Q: What does HSE06 give for Si on Ga's site with added H near the interface of Si3N4 on the polar faces of GaN (3.3 Å from the Si3N4/Ga-face GaN(0001) interface (interface 1), on the GaN side) (remark: one site in one model; the passivant doesn't stay bonded at the defect; its depth differs with its charge; this method missed its lab check)?
A: The E_t − E_v (+2/+1), GaN is 2.51 eV and the E_t − E_v (+1/0), GaN is 2.79 eV.

Q: What does TASK give for V_Ga close to the coherent Al0.25Ga0.75N/GaN(0001) heterointerface, Al0.25Ga0.75N strained to GaN (in Al0.25Ga0.75N, 3.5 Å from interface 2 (GaN (000-1), N face, against Al0.25Ga0.75N), 4 N neighbours) (remark: one site in one model; one charge is only metastable; a broken-symmetry spin state; the same calculation in HSE06 missed its lab check)?
A: The E_t − E_v (+1/0), GaN is -0.05 eV.

Q: What does HISS give for Ca on Ga's site with added H near the interface of Al2O3 on GaN(0001) (3.3 Å into the GaN from interface 1, the Ga face, (0001), of GaN against Al2O3) (remark: one site in one model; a metastable level in HSE06; involves a charge at which the stack's own anions bond to each other; the same calculation in HSE06 missed its lab check)?
A: The E_t − E_v (+2/+1), GaN is 0.93 eV.

Q: What does TASK give for a Ga vacancy near the interface of SiO2 on the polar faces of GaN (3.9 Å into the GaN from interface 2, the N face, (000-1), of GaN against SiO2, at a site bonded to 4 N) (remark: one site in one model; a metastable level in HSE06; the defect moves or rebonds away from this site; the same calculation in HSE06 missed its lab check)?
A: The E_t − E_v (+1/0), GaN is 0.06 eV.

Task: estimate the r2SCAN result for a Ga vacancy near the interface between Al2SiO5 and GaN(0001) (GaN (0001) Ga-face against Al2SiO5, interface 1, 0.8 Å into GaN, site bonded to 3 N + 1 O) (remark: one site in one model; one charge is only metastable; the defect moves or rebonds away from this site; includes a wider rearrangement of the stack; not converged with the cell's size; the same calculation in HSE06 missed its lab check).
Answer: E_t − E_v (+4/+3), GaN -0.48 eV

Task: estimate the r2SCAN result for an interface-adjacent H interstitial at the coherent Al0.5Ga0.5N/GaN(0001) heterointerface (2.6 Å into the Al0.5Ga0.5N from interface 2, the N face, (000-1), of GaN against Al0.5Ga0.5N, bonded to 1 Ga + 1 N at charge +1, bonded to 1 Al + 2 Ga at charge -1) (remark: one site in one model; the same calculation in HSE06 missed its lab check).
Answer: E_t − E_v (+1/-1), GaN 2.08 eV